Computed values

rVV10 gives Mo4S3Te5 [P3m1] a cell length a of 3.451 Å, a lattice constant c of 26.99 Å, a ρ_calc of 6.670 g cm⁻³ and an average nearest-neighbor distance of 2.612 Å.

When ZnSO4 (orthorhombic, Pnma) at ambient pressure is measured, the density is 3.8 g/cm³ (298 K). GGA-PBEsol gives ZnSO4 [F-43m] (at 1.5 GPa) a cell length a of 7.740 Å, a ρ_calc of 2.312 g cm⁻³, an average nearest-neighbor distance of 1.535 Å, a distance from oxygen to the closest atom in its first coordination shell of 1.464 Å, a longest O–X distance (X = first-shell neighbor) of 1.464 Å and a relative volume variation of -1.826 %.